Calculated properties

crystal, case, method, remark, result
monoclinic (P21/c) HfO2 with Mg on 3.12% of the cation sites and compensating vacancies on 1.56% of the O sites, "clamped to the polar phase's (001) plane at +3% biaxial strain, in its own lowest orientation, one quasi-random Hf31MgO63 cell", r²SCAN+rVV10, not checked against measurements, "mean static dielectric constant at fixed strain 17.4; static out-of-plane κ at fixed strain, long and twofold axes in the film plane 19.1; direction-averaged optical permittivity 4.49; lowest eigenvalue of the clamped static dielectric tensor 14.9; second-largest principal static permittivity at constant strain 18.2; largest principal static dielectric constant at fixed strain 19.2"
monoclinic (P21/c) Hf0.5Zr0.5O2 with La on 6.25% of the cation sites and P on 6.25% of the cation sites, "stress-free, one quasi-random Hf14Zr14La2P2O64 cell", PBEsol, -, mean static dielectric constant at fixed strain 20.6; lowest eigenvalue of the clamped static dielectric tensor 17.2; second-largest principal static permittivity at constant strain 19.3; largest principal static dielectric constant at fixed strain 25.3